First-principles data

We ran HSE06+D3(BJ) on SSe (#1) and found that its theoretical largest Eg near the Fermi energy is 1.943 eV and its theoretical HOMO-LUMO gap is 1.943 eV. When a (110)-oriented film of Al2NbRh (about 8 Å thick (on the ordered crystal's own axes), with Co for the outermost Al) is calculated with HISS, the theoretical band gap Eg is 0.00 eV. When a two-dimensional crystal of Br2ClY (#12) (1 layer) is calculated with rVV10, the theoretical band gap Eg is 4.00 eV. We ran r2SCAN meta-GGA on Ga3InP2Sb2 (#5) and found that its hole effective mass (harmonic mean over directions) is 0.132 m_e, its G_VRH is 39.47 GPa, its aggregate Young's modulus Y (VRH) is 98.35 GPa, its ν_VRH is 0.246, its empirical-model Hv is 5.960 GPa and its polycrystalline longitudinal sound velocity is 4.781 km s⁻¹. When Al4CuPd2 (#123) is calculated with HSE06 hybrid DFT, the D(E) averaged from about 0.4 eV below to about 0.4 eV above EF is 0.257 states/eV per atom. We ran DFT (PBEsol) on the InIr2U2(100) surface (#127) (7.6 Å film) and found that its workfunction is 3.31 eV. When Ru at the Fe position (Ru_Fe) (site 3 of 3) in Fe12Sc (#139) (1 in 24) is calculated with DFT (PBEsol), the lattice parameter a is 8.152 angstrom, the lattice parameter c is 4.602 angstrom, the mean dopant–neighbour distance over the 10 closest atoms is 2.516 angstrom and the relative change in volume per atom is 1.649 %. When B2Ta (#164) is calculated with vdW-DF3-opt1, the D(E) averaged from about 0.4 eV below to about 0.4 eV above EF is 0.338 states/eV per atom. We ran HSEsol on a neutral Cd vacancy (Vac_Cd) in a sheet of CdI4V (36-atom cell) and found that its IP is 6.11 eV. We ran HSE06 hybrid DFT on NiTa3 (#223) and found that its theoretical band gap Eg is 0.00 eV. When a neutral In self-interstitial (In_i) in CaCl6In2Pb (#146) (30-atom cell, from the pure elements) is calculated with PET-OMat-S (machine-learned potential), the formation energy is 1.23 eV. When Si2Ta (#153) is calculated with DFT-LDA, the D(E) averaged from about 0.4 eV below to about 0.4 eV above EF is 0.301 states/eV per atom. When a neutral Ti-on-Te antisite defect (Ti_Te) in a sheet of Se2Te2TiZr (36-atom cell) is calculated with DFT (PBEsol) (remark: doubtful), the workfunction is 4.70 eV. When a (110)-oriented film of Mg3Sr4 (about 9 Å thick, with Zn for the outermost Mg) is calculated with DFT (PBEsol), the average distance from each atom to its closest neighbor is 3.226 angstrom, the geometric thickness (center to center of the outermost atoms) is 6.087 angstrom and the distance from a substituted site to the nearest host atom in the film is 2.840 angstrom. When the Fe4NiPt5(101) surface (#123) (10.6 Å film) is calculated with HISS (remark: doubtful: it includes the strain energy of another functional's geometry), the surface energy per unit area is 1.80 J m-2. We ran HSE06 hybrid DFT on a neutral Sc-on-Ru antisite defect (Sc_Ru) (site 2 of 3) in FeRu5Sc6 (#71) (24-atom cell, from the pure elements) (remark: doubtful: it includes the strain energy of another functional's geometry) and found that its formation energy is 2.52 eV. We ran DFT-LDA on the BaIr(11-20) surface (#166) (8.7 Å film) (remark: doubtful: it includes the strain energy of another functional's geometry) and found that its surface energy per unit area is 1.04 J m-2. We ran PBEsol+DMFT on Co3CuAl2 (P4mm) and found that its max. long-lived d moment (PM state) is 0.702 μB, its maximum equal-time d-shell moment is 1.521 μB and its ratio of the quasiparticle effective mass to the band mass is 2.160. When the (100) surface of Pt8In (I4/mmm) (16.8 Å film) is calculated with DFT (PBEsol), the workfunction is 5.27 eV. We ran DFT (PBEsol) on the AsTi(001) surface (#198) (5.0 Å film) and found that its D(E) averaged from about 0.4 eV below to about 0.4 eV above EF is 0.627 states/eV per atom. We ran SevenNet-0 (machine-learned potential) on Ti3Co5Al2 (P4/mmm) and found that its cell volume per atom is 12.7 Å3/atom. We ran MACE-MPA-0 (machine-learned potential) on the ordered YTe0.5S0.5(11-20) surface (#160) (9.9 Å film) and found that its surface energy per unit area is 0.84 J m-2. When a sheet of TaSn3S4Se4 (Pm) (1 layer) is calculated with N12 (remark: doubtful), the workfunction is 5.22 eV. When Cd8O16TiZr3 (#3) is calculated with r2SCAN meta-GGA, the electron effective mass is 0.37 m_e.